cubic ordered BaSrSi$_{0.75}$Ge$_{0.25}$ (No. 215) by DFT (PBEsol) → volume 38.7 Å³ per atom
tetragonal ordered Ge$_{0.5}$Si$_{0.5}$O$_{2}$ (No. 113) by r²SCAN+D3(BJ) → calculated smallest direct gap 3.895 eV
trigonal PdPt$_{2}$Te$_{6}$ (No. 162), (11-20) surface plane, film thickness 10.5 Å by HSE06 hybrid DFT (remark: doubtful: the cell, or its vacuum, may be too small for this result) → work function 5.11 eV
monoclinic ordered GeS$_{0.4}$Se$_{0.2}$Te$_{0.4}$ (No. 8), (010) surface plane, film thickness 7.9 Å by HISS (remark: doubtful: it includes the strain energy of another functional's geometry) → surface energy 0.09 J/m²
tetragonal NbSiY (No. 139), (100) surface plane, film thickness 5.9 Å by HSE06 hybrid DFT → calculated band gap 0.00 eV
orthorhombic ordered Ga$_{0.125}$Al$_{0.875}$N (No. 42), neutral point defect V$_\text{Al}$ (site 3 of 4), 48-atom host supercell, chemical potentials taken from the elemental phases by r²SCAN+D4 → formation energy 8.97 eV
monoclinic ordered In$_{0.5}$Ga$_{0.5}$Se$_{0.75}$Te$_{0.25}$ (No. 6), isolated sheet, number of layers: 1 by HISS → calculated band gap 2.54 eV
monoclinic ordered Hf$_{0.5}$Ti$_{0.5}$SeTe (No. 8) by rVV10 → volume 27.1 Å³ per atom
MgLaGa2Al (I-4m2), (100) surface, 6.5 Å film by HSE06 hybrid DFT → work function 4.13 eV
monoclinic AsCl$_{2}$Hg$_{2}$ (No. 12), neutral point defect V$_\text{Hg}$ (next to 1 As and 1 Cl), calculated in a cell of 40 atoms by r2SCAN meta-GGA → mean outward shift of the defect site's first shell of neighbours 0.049 Å, largest shift of a host atom 0.693 Å
monoclinic FeSe$_{2}$Tl (No. 12), (100) surface plane, film thickness 10.3 Å by DFT (PBEsol) (remark: not the ground state; doubtful) → density of states within about 0.2 eV of the Fermi level 0.693 states/eV per atom
CaAuBi2 (P4/nmm), neutral Au vacancy, 32-atom cell by DFT (PBEsol) → density of states within about 0.4 eV of the Fermi level 0.534 states/eV per atom
hexagonal Al$_{3}$PdSc$_{3}$Si$_{2}$ (No. 189), (10-10) surface plane, film thickness 17.1 Å by DFT (PBEsol) → surface energy 1.54 J/m²
orthorhombic ruthenium diboride, point defect Cu$_\text{Ru}$, site fraction 1/8 by r2SCAN meta-GGA → lattice constant a 2.863 Å, lattice constant b 4.634 Å, lattice constant c 4.033 Å, mean distance from the doped site to its 8 nearest neighbours 2.181 Å, change in volume per atom -0.661 %
orthorhombic YZnZr (No. 63), neutral point defect V$_\text{Zn}$, calculated in a cell of 36 atoms by DFT (PBEsol) → density of states within about 0.4 eV of the Fermi level 0.887 states/eV per atom
tetragonal Cu$_{4}$Ni (No. 139) by DFT (PBEsol) → volume 11.1 Å³ per atom
ZrTaW2C4 (P21/m), (010) surface, 7.8 Å film by HSE06 hybrid DFT → work function 3.95 eV
Cs2SnHg2Te4 (C2/m), (100) surface, 8.1 Å film by HSE06 hybrid DFT → mean distance to the nearest neighbour 3.065 Å, distance between the film's outermost nuclei 6.869 Å, shortest distance between two atoms 2.752 Å
monoclinic InSbSe (No. 8), isolated sheet, number of layers: 1 by r²SCAN+D3(BJ) → formation energy -0.34 eV per atom
LaPd2Sb2 (Cmme), Ca substituting for La, 1 in 6 by rev-vdW-DF2 (remark: doubtful: it includes the strain energy of another functional's geometry) → substitution energy 0.91 eV
wurtzite GaSb (P63mc) by BEEF-vdW → volume 30.6 Å³ per atom
tetragonal Al$_{4}$Co$_{3}$Ni$_{3}$Ta$_{2}$ (No. 139) by r2SCAN meta-GGA (remark: doubtful: the average over energy may be far from the value at the Fermi level itself, and can even change the other way) → density of states within about 0.4 eV of the Fermi level 0.644 states/eV per atom
monoclinic Al$_{2}$As$_{3}$Ga$_{3}$N$_{2}$ (No. 8), neutral point defect V$_\text{Ga}$ (site 3 of 3), 40-atom host supercell, chemical potentials taken from the elemental phases by r²SCAN+D3(BJ) → formation energy 2.29 eV
RhPt2CuAl8 (P422), Ag substituting for Pt (next to 8 Al and 2 Cu), 1 in 4 by PBEsol+DMFT → largest lasting moment of a d shell in the paramagnet 0.006 μB, largest instantaneous moment of a d shell 1.094 μB